BaPdSi4 [C2/m, #12] by r²SCAN => formation energy -0.34 eV per atom
TiAs2 (titanium diarsenide) [Pnma, #62] by r²SCAN => formation energy -0.69 eV per atom